PBE run on In2Rh (space group Fm-3m) finished: formation enthalpy = -0.29 eV atom⁻¹
r2SCAN run on Ca2NNa (space group P-3m1) finished: formation enthalpy = -0.66 eV atom⁻¹